We ran DFT-r2SCAN on Ta substituting for Al at the Σ3 (112)[1-10] symmetric tilt grain boundary in CsCl-type IrAl (substituting on the most compressed Al site, one solute atom per 0.88 nm²) (remark: not checked against measurements) and found that its E_seg vs. substitutional solute in bulk IrAl (E_seg < 0: segregation favored) is -0.53 eV.